Relaxed structures from a DFT study of CHCHCHCHCCH adsorbed on Cu(111)

They can include metastable forms and reference structures, such as a clean host or a free molecule. Learned potentials proposed many of the starting structures, and made any amorphous part.

A slab (C6Cu64H5), relaxed in rev-vdW-DF2 with the first 32 atoms held:
75
Lattice="10.2041 0 0 -5.102 8.837 0 0 0 22.5" pbc="T T F"
Cu 1.276 0.736 6
Cu 3.826 0.736 6
Cu 6.378 0.736 6
Cu 8.929 0.736 6
Cu 0 2.946 6
Cu 2.551 2.946 6
Cu 5.102 2.946 6
Cu 7.653 2.946 6
Cu -1.276 5.155 6
Cu 1.275 5.155 6
Cu 3.826 5.155 6
Cu 6.378 5.155 6
Cu -2.551 7.364 6
Cu 0 7.364 6
Cu 2.551 7.364 6
Cu 5.102 7.364 6
Cu 0 0 8.083
Cu 2.551 0 8.083
Cu 5.102 0 8.083
Cu 7.653 0 8.083
Cu -1.276 2.209 8.083
Cu 1.275 2.209 8.083
Cu 3.826 2.209 8.083
Cu 6.378 2.209 8.083
Cu -2.551 4.418 8.083
Cu 0 4.418 8.083
Cu 2.551 4.418 8.083
Cu 5.102 4.418 8.083
Cu -3.827 6.628 8.083
Cu -1.276 6.628 8.083
Cu 1.276 6.628 8.083
Cu 3.826 6.628 8.083
Cu -0.014 1.487 10.131
Cu 7.624 1.49 10.149
Cu -1.313 3.7 10.148
Cu 2.516 5.902 10.148
Cu -3.846 8.123 10.129
Cu -1.303 8.129 10.129
Cu 1.243 8.114 10.123
Cu 3.801 8.106 10.115
Cu 2.529 1.531 10.195
Cu 5.08 1.523 10.181
Cu 1.277 3.714 10.159
Cu 3.821 3.697 10.189
Cu 6.364 3.71 10.151
Cu -2.585 5.904 10.179
Cu -0.026 5.889 10.196
Cu 5.079 5.898 10.179
Cu -0.017 2.917 12.106
Cu 1.259 0.748 12.21
Cu 6.331 0.717 12.192
Cu 8.922 0.712 12.176
Cu 3.802 0.777 12.214
Cu 7.645 2.835 12.23
Cu -1.342 5.195 12.239
Cu 3.754 5.229 12.239
Cu -2.586 7.433 12.181
Cu -0.054 7.429 12.174
Cu 2.512 7.428 12.175
Cu 5.06 7.419 12.191
Cu 5.144 2.984 12.3
Cu 1.249 5.241 12.291
Cu 6.27 5.252 12.311
Cu 2.562 2.949 12.377
C 6.432 3.748 13.764
C 7.708 4.205 13.756
C 2.426 4.268 13.857
H -0.05 3.045 13.966
C -0.055 4.15 14.14
C -1.341 4.731 14.372
C 1.227 4.719 14.444
H 3.32 4.671 14.373
H 5.973 3.376 14.692
H -1.419 5.654 14.959
H 1.25 5.548 15.167

A slab (C6Cu64H5), relaxed in rev-vdW-DF2 with the first 32 atoms held:
75
Lattice="10.2041 0 0 -5.102 8.837 0 0 0 22.5" pbc="T T F"
Cu 1.276 0.736 6
Cu 3.826 0.736 6
Cu 6.378 0.736 6
Cu 8.929 0.736 6
Cu 0 2.946 6
Cu 2.551 2.946 6
Cu 5.102 2.946 6
Cu 7.653 2.946 6
Cu -1.276 5.155 6
Cu 1.275 5.155 6
Cu 3.826 5.155 6
Cu 6.378 5.155 6
Cu -2.551 7.364 6
Cu 0 7.364 6
Cu 2.551 7.364 6
Cu 5.102 7.364 6
Cu 0 0 8.083
Cu 2.551 0 8.083
Cu 5.102 0 8.083
Cu 7.653 0 8.083
Cu -1.276 2.209 8.083
Cu 1.275 2.209 8.083
Cu 3.826 2.209 8.083
Cu 6.378 2.209 8.083
Cu -2.551 4.418 8.083
Cu 0 4.418 8.083
Cu 2.551 4.418 8.083
Cu 5.102 4.418 8.083
Cu -3.827 6.628 8.083
Cu -1.276 6.628 8.083
Cu 1.276 6.628 8.083
Cu 3.826 6.628 8.083
Cu 5.076 1.5 10.128
Cu 7.635 1.489 10.149
Cu -1.3 3.683 10.149
Cu 3.793 3.698 10.132
Cu -2.58 5.91 10.144
Cu -0.02 5.905 10.141
Cu 2.521 5.902 10.139
Cu 1.244 8.125 10.126
Cu -0.021 1.468 10.169
Cu 2.508 1.479 10.162
Cu 1.218 3.675 10.189
Cu 6.353 3.725 10.184
Cu 5.061 5.92 10.156
Cu -3.858 8.095 10.152
Cu -1.315 8.113 10.165
Cu 3.8 8.134 10.202
Cu 1.284 0.685 12.238
Cu 3.827 0.777 12.189
Cu 6.319 0.751 12.181
Cu 2.518 2.949 12.199
Cu 5.051 2.979 12.195
Cu 7.577 2.992 12.2
Cu 3.749 5.149 12.188
Cu -1.267 5.17 12.164
Cu 1.242 5.154 12.219
Cu 0.003 7.376 12.201
Cu 2.453 7.374 12.192
Cu 8.865 0.774 12.324
Cu -0.026 2.933 12.314
Cu 6.322 5.241 12.27
Cu -2.457 7.367 12.269
Cu 4.91 7.383 12.295
C -3.841 6.729 13.657
C -3.989 8.114 13.706
C -1.215 2.142 13.812
H 8.092 2.774 14.051
H 6.402 6.173 14.607
C 1.252 0.06 14.912
C -0.626 1.853 15.037
C 0.522 1.096 15.442
H -3.02 8.553 15.546
H -1.091 2.349 15.9
H 0.853 1.371 16.449

A slab (C6Cu64H5), relaxed in rev-vdW-DF2 with the first 32 atoms held:
75
Lattice="10.2041 0 0 -5.102 8.837 0 0 0 22.5" pbc="T T F"
Cu 1.276 0.736 6
Cu 3.826 0.736 6
Cu 6.378 0.736 6
Cu 8.929 0.736 6
Cu 0 2.946 6
Cu 2.551 2.946 6
Cu 5.102 2.946 6
Cu 7.653 2.946 6
Cu -1.276 5.155 6
Cu 1.275 5.155 6
Cu 3.826 5.155 6
Cu 6.378 5.155 6
Cu -2.551 7.364 6
Cu 0 7.364 6
Cu 2.551 7.364 6
Cu 5.102 7.364 6
Cu 0 0 8.083
Cu 2.551 0 8.083
Cu 5.102 0 8.083
Cu 7.653 0 8.083
Cu -1.276 2.209 8.083
Cu 1.275 2.209 8.083
Cu 3.826 2.209 8.083
Cu 6.378 2.209 8.083
Cu -2.551 4.418 8.083
Cu 0 4.418 8.083
Cu 2.551 4.418 8.083
Cu 5.102 4.418 8.083
Cu -3.827 6.628 8.083
Cu -1.276 6.628 8.083
Cu 1.276 6.628 8.083
Cu 3.826 6.628 8.083
Cu -0.049 1.504 10.131
Cu 2.536 1.483 10.14
Cu -1.319 3.698 10.144
Cu 1.245 3.715 10.116
Cu -2.577 5.899 10.139
Cu 2.528 5.907 10.138
Cu 5.076 5.894 10.144
Cu -3.853 8.109 10.142
Cu 5.096 1.459 10.191
Cu 7.603 1.482 10.186
Cu 3.824 3.675 10.156
Cu 6.352 3.667 10.195
Cu -0.028 5.948 10.17
Cu -1.306 8.12 10.151
Cu 1.257 8.142 10.191
Cu 3.803 8.125 10.155
Cu 8.94 0.723 12.21
Cu 1.187 0.75 12.156
Cu -0.003 3.019 12.168
Cu 2.468 2.997 12.171
Cu -1.301 5.203 12.188
Cu 1.242 5.203 12.202
Cu 3.801 5.153 12.201
Cu 6.337 5.152 12.198
Cu 2.554 7.34 12.198
Cu 5.084 7.346 12.209
Cu -2.617 7.351 12.188
Cu 3.619 0.757 12.253
Cu 5.046 2.902 12.276
Cu 7.684 2.993 12.28
Cu -0.03 7.453 12.269
Cu 6.564 0.754 12.599
C 4.916 0.006 13.709
C 4.907 1.381 13.713
C 7.957 1.689 13.883
H 9.015 1.382 14.076
H -0.221 8.309 14.669
C 4.983 2.368 14.752
C 7.469 2.268 15.049
H 4.045 2.829 15.08
C 6.158 2.731 15.368
H 8.205 2.446 15.846
H 6.08 3.422 16.211

A slab (C6Cu64H5), relaxed in rev-vdW-DF2 with the first 32 atoms held:
75
Lattice="10.2041 0 0 -5.102 8.837 0 0 0 22.5" pbc="T T F"
Cu 1.276 0.736 6
Cu 3.826 0.736 6
Cu 6.378 0.736 6
Cu 8.929 0.736 6
Cu 0 2.946 6
Cu 2.551 2.946 6
Cu 5.102 2.946 6
Cu 7.653 2.946 6
Cu -1.276 5.155 6
Cu 1.275 5.155 6
Cu 3.826 5.155 6
Cu 6.378 5.155 6
Cu -2.551 7.364 6
Cu 0 7.364 6
Cu 2.551 7.364 6
Cu 5.102 7.364 6
Cu 0 0 8.083
Cu 2.551 0 8.083
Cu 5.102 0 8.083
Cu 7.653 0 8.083
Cu -1.276 2.209 8.083
Cu 1.275 2.209 8.083
Cu 3.826 2.209 8.083
Cu 6.378 2.209 8.083
Cu -2.551 4.418 8.083
Cu 0 4.418 8.083
Cu 2.551 4.418 8.083
Cu 5.102 4.418 8.083
Cu -3.827 6.628 8.083
Cu -1.276 6.628 8.083
Cu 1.276 6.628 8.083
Cu 3.826 6.628 8.083
Cu 2.518 1.504 10.125
Cu 5.076 1.499 10.133
Cu -1.3 3.682 10.142
Cu 6.35 3.687 10.137
Cu -2.569 5.911 10.131
Cu -0.027 5.907 10.146
Cu -3.865 8.122 10.137
Cu -1.278 8.129 10.135
Cu -0.043 1.467 10.155
Cu 7.645 1.462 10.166
Cu 1.244 3.725 10.173
Cu 3.793 3.737 10.174
Cu 2.516 5.922 10.211
Cu 5.077 5.919 10.153
Cu 1.273 8.102 10.194
Cu 3.778 8.081 10.184
Cu 1.27 0.791 12.185
Cu 3.773 0.799 12.197
Cu 6.302 0.804 12.202
Cu -0.056 2.934 12.191
Cu 7.618 2.94 12.209
Cu 2.519 2.988 12.195
Cu 5.063 2.988 12.204
Cu -1.341 5.126 12.176
Cu 6.387 5.146 12.173
Cu -2.539 7.39 12.153
Cu -0.091 7.425 12.218
Cu 5.228 7.391 12.241
Cu 8.883 0.686 12.278
Cu 1.176 5.14 12.277
Cu 3.813 5.233 12.268
Cu 2.291 7.397 12.614
C 3.95 6.751 13.714
C 3.953 8.125 13.713
C 0.903 6.452 13.874
H -0.155 6.757 14.072
C 3.871 5.753 14.741
H 4 8.657 14.674
C 1.383 5.845 15.031
H 4.808 5.287 15.066
C 2.694 5.38 15.348
H 0.642 5.645 15.817
H 2.769 4.677 16.182

A slab (C6Cu64H5), relaxed in rev-vdW-DF2 with the first 32 atoms held:
75
Lattice="10.2041 0 0 -5.102 8.837 0 0 0 22.5" pbc="T T F"
Cu 1.276 0.736 6
Cu 3.826 0.736 6
Cu 6.378 0.736 6
Cu 8.929 0.736 6
Cu 0 2.946 6
Cu 2.551 2.946 6
Cu 5.102 2.946 6
Cu 7.653 2.946 6
Cu -1.276 5.155 6
Cu 1.275 5.155 6
Cu 3.826 5.155 6
Cu 6.378 5.155 6
Cu -2.551 7.364 6
Cu 0 7.364 6
Cu 2.551 7.364 6
Cu 5.102 7.364 6
Cu 0 0 8.083
Cu 2.551 0 8.083
Cu 5.102 0 8.083
Cu 7.653 0 8.083
Cu -1.276 2.209 8.083
Cu 1.275 2.209 8.083
Cu 3.826 2.209 8.083
Cu 6.378 2.209 8.083
Cu -2.551 4.418 8.083
Cu 0 4.418 8.083
Cu 2.551 4.418 8.083
Cu 5.102 4.418 8.083
Cu -3.827 6.628 8.083
Cu -1.276 6.628 8.083
Cu 1.276 6.628 8.083
Cu 3.826 6.628 8.083
Cu -0.016 1.488 10.149
Cu 2.518 1.482 10.143
Cu 5.088 1.482 10.117
Cu -1.308 3.696 10.136
Cu 1.25 3.702 10.14
Cu 3.822 3.709 10.135
Cu 6.356 3.709 10.145
Cu -0.036 5.908 10.139
Cu 1.249 8.108 10.136
Cu 7.661 1.459 10.167
Cu -2.606 5.921 10.19
Cu 2.536 5.897 10.159
Cu 5.079 5.926 10.191
Cu -3.885 8.117 10.185
Cu -1.328 8.105 10.153
Cu 3.824 8.091 10.198
Cu 6.359 0.739 12.201
Cu 3.836 0.776 12.172
Cu 5.085 2.907 12.168
Cu 7.634 2.94 12.191
Cu -0.046 3.012 12.187
Cu 2.535 3.014 12.155
Cu 3.737 5.146 12.222
Cu -1.329 5.186 12.196
Cu 1.201 5.184 12.209
Cu -0.062 7.383 12.206
Cu 2.452 7.373 12.203
Cu 8.944 0.712 12.278
Cu 1.321 0.91 12.253
Cu 6.326 5.102 12.282
Cu -2.639 7.437 12.262
Cu 4.953 7.187 12.613
C 0.043 0.169 13.711
C -3.877 8.303 13.711
C 5.067 5.523 13.903
H 4.271 4.762 14.092
H 9.816 0.478 14.673
C -3.061 7.753 14.758
C 5.806 5.661 15.072
H -2.193 8.338 15.079
C -3.339 6.564 15.387
H 5.579 4.947 15.876
H -2.707 6.294 16.236
